Calculated properties

Crystal & Space group & Case & Functional & E_latt (HSE06, no vdW correction) [kJ mol⁻¹] \\
\hline
C2N2 & Pbca & scheme: MBD, parts: molecules & HSE06 without dispersion (on r2SCAN+rVV10's structures) & 7.5 \\